{"compound": "BiTaSe₄", "space_group": "P6̄m2", "method": "WC", "mean density of states in a window of roughly ±0.2 eV centred on E_F [states/eV per atom]": 0.727}
{"compound": "CoSe", "space_group": "P6₃/mmc", "system": "at a pressure of 3 GPa", "method": "DFT (LDA)", "mean density of states in a window of roughly ±0.2 eV centred on E_F [states/eV per atom]": 0.904, "⟨v_F⟩ [10⁵ m/s]": 3.665}
{"compound": "BiRuO₃", "space_group": "R3c", "method": "DFT-PBE", "mean density of states in a window of roughly ±0.2 eV centred on E_F [states/eV per atom]": 0.598}
{"compound": "Nb4CN3", "space_group": "Pm", "method": "DFT-PBE", "mean density of states in a window of roughly ±0.2 eV centred on E_F [states/eV per atom]": 0.452}